## Ni$_{3}$Si (space group Pm$\bar{3}$m), 0.2 at% Ni above stoichiometry
PBEsol + dilute-defect thermodynamics results
remark: the same calculation in r2SCAN missed its lab check on diffusion in compounds
effective activation energy at 300 °C of diffusion by the Ni vacancy, formation plus migration: 3.04 eV
effective activation energy at 300 °C of diffusion by the Si vacancy, formation plus migration: 3.76 eV
effective activation energy at 300 °C of diffusion by the Si antisite-vacancy pair, formation plus migration: 5.14 eV
effective activation energy at 300 °C of diffusion by the divacancy, formation plus migration: 4.10 eV
effective activation energy at 300 °C of diffusion by the Ni interstitial, formation plus migration: 3.51 eV
effective activation energy at 300 °C of diffusion by the Si interstitial, formation plus migration: 5.50 eV

## Ni$_{2}$Si (space group Pnma), 0.2 at% Si above stoichiometry
PBEsol + dilute-defect thermodynamics results
remark: the same calculation in r2SCAN missed its lab check on diffusion in compounds
effective activation energy at 300 °C of diffusion by the Ni vacancy, formation plus migration (along a): 1.51 eV
effective activation energy at 300 °C of diffusion by the Si antisite-vacancy pair, formation plus migration (along a): 1.33 eV
effective activation energy at 300 °C of diffusion by the Ni interstitial, formation plus migration (along a): 4.42 eV
effective activation energy at 300 °C of diffusion by the Si interstitial, formation plus migration (along a): 3.59 eV